| Compound | Space group | System | Method | Remark | Result | experimental value |
|---|---|---|---|---|---|---|
| LiTlCl4 | C2/m, #12 | - | DFT-HSE06 | - | calculated least direct gap 3.30 eV; calculated band gap with spin-orbit coupling 3.25 eV; calculated least direct gap with spin-orbit coupling 3.31 eV | - |
| magnesium carbonate (MgCO3) | P321, #150 | - | r2SCAN shifted to the HSE06 gap | - | refractive index at long wavelengths 1.64; electronic permittivity 2.67; refractive index at 589 nm 1.65; birefringence at long wavelengths 0.188; birefringence at 589 nm 0.197; Abbe number 71 | MgCO3 (magnesite, R-3c): size of the birefringence 0.202 (single crystal, at 589 nm); MgCO3 (trigonal): refractive index 1.7 (at 589 nm, higher of two listed values) |
| CaZnGe2N4 | I-4, #82 | - | DFT-r2SCAN | - | mean Bader basin volume (Ca) 11.9 Å³; mean Bader basin volume (Zn) 11.8 Å³; mean Bader basin volume (Ge) 9.0 Å³; mean Bader basin volume (N) 14.4 Å³ | - |
| Mn4FeCo3 | Immm | - | DFT-r2SCAN | - | volume 12 Å³/atom | - |
| Ba3PuO6 | P21/c, #14 | - | DFT-HSE06 | - | calculated band gap 2.9 eV | - |
| Ge2SbSe3 | P21/m | - | r2SCAN+rVV10 | metallic, and in good metals electrons carry most of the heat | bulk over shear modulus 1.79; longitudinal sound speed 2.87 km/s; transverse sound speed 1.62 km/s; mean sound speed 1.81 km/s; Debye temperature 182 K; minimum lattice thermal conductivity 0.39 W/(m K) | - |
| AgBiO2 | P21/m, #11 | - | r2SCAN with spin–orbit coupling | - | valence spin splitting 0.00 meV; valence spin splitting coefficient α 0.00 eV Å; conduction spin splitting 0.00 meV; conduction spin splitting coefficient α 0.00 eV Å | - |
| CrNi3Sb4 | P-3m1 | - | DFT-r2SCAN | - | unscreened plasma energy of free electrons 4.80 eV; least unscreened plasma energy over polarisations 3.94 eV; lowest plasmon 16.94 eV; plasmonic quality −ε1/ε2 at 633 nm 0.21; sunlight absorbed by an opaque piece 40 %; daylight through a 10 nm film 30 % | - |
| InPO4·H2O | P-1 | - | DFT-HSE06 | - | calculated band gap 5.5 eV | - |
| NaCuNpBr6 | P-31c, #163 | - | r2SCAN+U+rVV10 | - | other spins edge below the valence band top 0.10 eV; other spins edge above the conduction band bottom 0.64 eV | - |
| KLiSnSe2 | C2/m, #12 | Mössbauer hyperfine parameters of 119Sn | r2SCAN+rVV10 | - | isomer shift against CaSnO3 or SnO2 (Sn) 2.86 mm/s; quadrupole splitting (Sn) 1.31 mm/s; field gradient Vzz (Sn) -15.5 ×10²¹ V/m²; field gradient's asymmetry (Sn) 0.33 | - |
| Rb2Pa2PuSe6 | C2/m, #12 | - | r2SCAN+rVV10 | - | plasma frequency 0.30 eV; rms Fermi velocity 0.65 ×10⁵ m/s; resistivity times mean free path 385 ×10⁻¹⁶ Ω m²; lowest plasma frequency 0.12 eV; highest plasma frequency 0.40 eV; resistivity times mean free path along best axis 215 ×10⁻¹⁶ Ω m² | - |
| C6H4N10S2Zn | C2/c, #15 | - | r2SCAN+rVV10 | - | gap slope with pressure 65.2 meV/GPa; calculated gap slope with log volume -0.77 eV; calculated least direct gap slope with log volume -0.30 eV; hydrostatic bulk modulus 11.8 GPa | - |
| IrPtGe4 | I41/amd, #141 | - | DFT-r2SCAN | - | mean Bader basin volume (Ir) 21.2 Å³; mean Bader basin volume (Pt) 21.7 Å³; mean Bader basin volume (Ge) 15.7 Å³ | - |
| LaPd3B | P4mm | - | DFT-r2SCAN | - | interband ε2 (3 eV) 12; interband ε2 (5 eV) 7.7 | - |
| Mn2CoGaC | P4/mmm, #123 | - | DFT-r2SCAN | - | nearest neighbours (Co–C) 1.88 Å; nearest neighbours (Mn–C) 1.98 Å; nearest neighbours (Mn–Ga) 2.73 Å | - |
| Ca3Cr3(PO4)4 | P-1, #2 | - | r2SCAN+U | - | effective density of valence states at 300 K 7e+20 per cm³; distance to the next valence band of its spin 0.00 eV; distance to the valence top of the other spin 0.32 eV | - |
| RaEuSi4N7 | P63mc | - | DFT-r2SCAN | - | site moments (Eu) 6.00 μB | - |
| EuNpN3 | Imma, #74 | Mössbauer hyperfine parameters of 151Eu | DFT-r2SCAN | - | isomer shift against EuF3 (Eu) -4.5 mm/s | - |
| filled skutterudite CaRu4As12 | - | - | DFT-r2SCAN | - | states at the Fermi level per eV per atom of its element (Ca 3d) 0.096; states at the Fermi level per eV per atom of its element (Ru 4d) 0.64; states at the Fermi level per eV per atom of its element (As 4s) 0.003; states at the Fermi level per eV per atom of its element (As 4p) 0.21 | - |
| Gd6RuCl10 | P-1, #2 | - | r2SCAN+rVV10 shifted to the HSE06 gap | - | refractive index at 589 nm (at 9° from a) 1.48; refractive index at 589 nm (at 23° from b) 2.32; refractive index at 589 nm (nearly perpendicular to the ab plane) 2.52 | - |
| NaOH | P21/m | - | r2SCAN+rVV10 | - | electron mass (along b) 0.45 m_e; electron mass (at 10° from [10−1]) 0.46 m_e; electron mass (at 14° from [101]) 0.53 m_e | - |
| CaRhPd2In4 | R-3m, #166 | - | DFT-r2SCAN | - | interband ε2 (3 eV) 8.0; interband ε2 (5 eV) 6.5 | - |
| scandium phosphide (ScP) | P63/mmc, #194 | - | DFT-r2SCAN | - | interband ε2 (3 eV) 12; interband ε2 (5 eV) 8.3 | - |